Computed values

r²SCAN run on MgNi2P (#62) finished: net magnetization = 0.00 Bohr magnetons per atom
r²SCAN run on TmNi2P2 (I4/mmm) (remark: 4f moments left out) finished: net magnetization = 0.00 Bohr magnetons per atom
r2SCAN+rVV10 run on Ca4Ti4O11 (P1) (remark: the magnetic order is undecided) finished: net magnetization = 0.10 Bohr magnetons per atom
r²SCAN run on CaZnSi (#187) finished: net magnetization = 0.00 Bohr magnetons per atom